Simulation summary

At the LDA level, HfO2 in the monoclinic P21/c phase, Al substituting on 3.12% of cation sites and H on 1.56% of anion sites (cell and ions relaxed to zero stress, single Hf31AlO63H SQS cell) shows a mean static k value at fixed strain of 17.2, a smallest eigenvalue of the static ε_r tensor at zero strain change of 14.1, an intermediate principal value of the clamped static dielectric tensor of 17.9 and a highest principal component of the static clamped-strain permittivity of 19.5.